Q: What does revPBE+D3(BJ) give for Hg substituting for Ga (next to 1 Ga and 3 Se) in InGa3Te2Se2 (space group P3m1) (1 in 12) (remark: doubtful: the moment doesn't fit the electron count, so bands are partly filled on this k-mesh)?
A: The computed width of the largest electronic gap close to E_F is 0.252 eV and the computed E_LUMO − E_HOMO is 0.000 eV.

Task: estimate the PBE+D3 result for trigonal In2Al4PAs5 (space group P3m1).
Answer: mean density of states in a window of roughly ±0.4 eV centred on E_F 0.317 states/eV per atom